Computed values

## Ba<sub>2</sub>RhPtIn<sub>6</sub> (space group #71)
r²SCAN results
Ba-5d N(E<sub>F</sub>) per eV per Ba atom: 0.41
Rh-4d N(E<sub>F</sub>) per eV per Rh atom: 0.42
Pt-5d N(E<sub>F</sub>) per eV per Pt atom: 0.21
In-5s N(E<sub>F</sub>) per eV per In atom: 0.042
In-5p N(E<sub>F</sub>) per eV per In atom: 0.25

## Sr<sub>3</sub>Fe<sub>2</sub>O<sub>6</sub> (space group #167)
r2SCAN+U results
nearest-neighbour bond length d(Fe–O): 2.03 Å
nearest-neighbour bond length d(Sr–O): 2.46 Å

## Sr<sub>2</sub>NiCmO<sub>6</sub> (space group #225)
r2SCAN+U results
3d orbital population per Ni atom (occupied states): 8.1
centroid of the occupied Ni 3d PDOS (E<sub>VBM</sub> = 0): -2.95 eV
Cm 6d orbital occupancy per atom: 1.7
centroid of the occupied Cm 6d PDOS (VBM set to zero): -3.33 eV
Cm 5f orbital occupancy per atom: 6.8
centroid of the occupied Cm 5f PDOS (VBM set to zero): -2.04 eV

## MgHg<sub>4</sub>Te<sub>5</sub> (space group #119)
r2SCAN+rVV10 results
band gap pressure coefficient: 58.7 meV/GPa
computed band gap volume deformation potential: -2.47 eV
computed a<sub>V</sub> (lowest direct gap): -2.47 eV
bulk modulus of elasticity: 42.0 GPa